DFT results

- BiSnAsS [Pmm2]: r²SCAN+rVV10 absorptive part of the interband relative permittivity at 3 eV 17, absorptive part of the interband relative permittivity at 5 eV 5.5
- YRuRhSn [F-43m]: r2SCAN absorptive part of the interband relative permittivity at 3 eV 20, absorptive part of the interband relative permittivity at 5 eV 12
- CrPtZn2 [Fm-3m]: r2SCAN absorptive part of the interband relative permittivity at 3 eV 15, absorptive part of the interband relative permittivity at 5 eV 6.2
- Al₁₁Ca₃ [Immm]: r2SCAN absorptive part of the interband relative permittivity at 0.5 eV 78, absorptive part of the interband relative permittivity at 0.75 eV 69, absorptive part of the interband relative permittivity at 1 eV 40, absorptive part of the interband relative permittivity at 1.25 eV 33, absorptive part of the interband relative permittivity at 1.5 eV 30, absorptive part of the interband relative permittivity at 2 eV 30
- BiBaO₃ [Imma]: r2SCAN absorptive part of the interband relative permittivity at 0.5 eV 0.07, absorptive part of the interband relative permittivity at 0.75 eV 0.03, absorptive part of the interband relative permittivity at 1 eV 0.03, absorptive part of the interband relative permittivity at 1.25 eV 0.04, absorptive part of the interband relative permittivity at 1.5 eV 0.04, absorptive part of the interband relative permittivity at 2 eV 0.08
- SnAl₃Au₄ [Pmm2]: r2SCAN absorptive part of the interband relative permittivity at 0.5 eV 105, absorptive part of the interband relative permittivity at 0.75 eV 65, absorptive part of the interband relative permittivity at 1 eV 51, absorptive part of the interband relative permittivity at 1.25 eV 33, absorptive part of the interband relative permittivity at 1.5 eV 26, absorptive part of the interband relative permittivity at 2 eV 21
- Ga₂LaCa [P4/mmm]: r2SCAN absorptive part of the interband relative permittivity at 0.5 eV 25, absorptive part of the interband relative permittivity at 0.75 eV 27, absorptive part of the interband relative permittivity at 1 eV 26, absorptive part of the interband relative permittivity at 1.25 eV 31, absorptive part of the interband relative permittivity at 1.5 eV 29, absorptive part of the interband relative permittivity at 2 eV 27
- Ga₂Pd₄NiMg [P4/mmm]: r2SCAN absorptive part of the interband relative permittivity at 3 eV 9.8, absorptive part of the interband relative permittivity at 5 eV 6.7